Simulation summary

[r2SCAN+rVV10] vacancy-compensated Gd-doped Pca2₁ Hf0.5Zr0.5O2, Gd on 6.25% of cation sites and vacancies on 1.56% of O sites, (111) film, 0% biaxial strain, Hf15Zr15Gd2O63 SQS cell, homogeneous polarization switching via the tetragonal phase (remark: not checked against measurements): switching barrier = 51.9 meV per formula unit, energy of the reversed state relative to the start, with the dopants left in place = 22.1 meV per formula unit, spontaneous polarization (half the charge switched along c) = 48.8 μC/cm², spontaneous polarization (normal to the film) = 28.4 μC/cm²
[DFT-HSE06] amorphous Al2O3 on β-Ga2O3(-201), O atom (bonded to 3 Al at 1.79 to 1.93 Å and 1 Ga at 2.14 Å; 1.0 Å into the amorphous Al2O3 from the interface) in a stack (remark: one small model of the interface; the glass has partly ordered): intrinsic-atomic-orbital (IAO) charge of O (ground state) = -0.84 e
[r2SCAN ΔSCF on HSE06 geometries] HfO2 on the Ga-terminated GaAs(001) surface, O atom (bonded to 1 Ga at 1.77 Å and 1 Hf at 1.93 Å with an angle of 137°; 1.0 Å into the amorphous HfO2 from the interface) in a stack (remark: atoms' shifts narrowly missed their lab check; one small model of the interface): core-level O 1s binding-energy shift (relative to the mean line inside the amorphous HfO2) = -0.78 eV
[HSE06 ΔSCF on r2SCAN+rVV10 geometries] α-cristobalite SiO2(101) with 4.9 single silanols per nm², N atom (in C16H42N4Zr; bonded to H, 2 C and Zr; donating an H bond to O) of reacted Zr(NEt2)4 (turned into C16H42N4Zr (with H2 from the slab, on O)), coverage 0.61 per nm² (remark: its lab check passed, but had no case like this; other products may be lower): core-level N 1s binding energy (from the vacuum level of the adsorbate-free surface, calibrated to one measured line) = 405.20 eV
[DD-RSH-CAM] cubic Y2O3, fluorine at the oxygen position (remark: a lower state may be missing; the carriers may be the host's own; a charge may not be stable; a further charge may be stable; this method missed its lab check): lowest stable charge = -1 e
[DFT-HSE06] 4H-SiC, chromium at the silicon position, quasi-cubic Si site, spin moment 3 μB in charge state -1 and 4 μB in charge state -2: mass-weighted displacement ΔQ between the charge states (-1/-2) = 0.64 amu^½ Å, largest displacement of an atom between the charge states (-1/-2) = 0.08 Å
[rev-vdW-DF2] SiCl2CH3 adsorbed on Ni/Si-terminated NiSi(111): shortest bond from adsorbate Si to surface Si = 2.36 Å, C-H bond length within the adsorbate = 1.10 Å, C-Si bond length within the adsorbate = 1.86 Å, longest Si-Cl bond length within the adsorbate = 2.09 Å
[DFT-r2SCAN] cubic titanium nitride TiN (Fm-3m), uniaxial tension along [111] superimposed on a constant hydrostatic pressure of 4 GPa, other stress components relaxed, stress and strain relative to the hydrostatic state (remark: past the first instability in r2SCAN): strain enthalpy (at 47.5% tensile strain) = 2038.3 meV/atom
[DFT-r2SCAN] Σ59 (7-13)[11-2] symmetric tilt CSL boundary in Au (fcc) (remark: not checked against measurements; a lower structure may exist): work of separation to the crystal's plain, relaxed faces = 1.76 J/m²
[r2SCAN+rVV10//rev-vdW-DF2] reaction Rh(acac)(CO)2(g) + 5 O2(g) → Rh(s) + 7 CO2(g) + 7/2 H2(g), acac: acetylacetonate (remark: this method missed its lab check, putting depositions too far uphill): electronic reaction energy = -19.55 eV, reaction free energy with each gas at 1 bar (200 °C) = -22.43 eV, reaction free energy with each gas at 1 bar (300 °C) = -22.92 eV, reaction free energy with each gas at 1 bar (400 °C) = -23.41 eV
[ωB97M-V//ωB97X-D3(BJ)] the gas-phase dissociative electron attachment e⁻ + AsMe2(iPr) → AsMe(iPr) + CH3⁻ (remark: not checked against measurements): thermochemical threshold energy at 0 K = 2.73 eV
[rev-vdW-DF2//r2SCAN+rVV10] ZnF2(110) slab, reaction Zn* + 2 F* + Hacac(g) → Zn vacancy + ZnF(acac)(g) + HF(g) at a top Zn atom (originally bonded to 5 F), 1.65 nm² slab cell (remark: r2SCAN+rVV10 missed its lab check on which materials etch): overall reaction energy per atom removed = 2.71 eV